Simulation summary

According to r²SCAN+rVV10, Pb3ZrTi2O9 [No. 65] (at p = 4 GPa) has an electron band mass of 0.73 m0.
At the PBEsol level, Ba3In2O6 [No. 139] shows an electron band mass of 0.31 m0.
According to LDA+U, a sheet of FeCl3 (remark: doubtful) has an electron band mass of 3.13 m0.
At the PBE level, PbFCl-type PbFBr (keeping the PbFCl lattice) shows an electron band mass of 0.40 m0.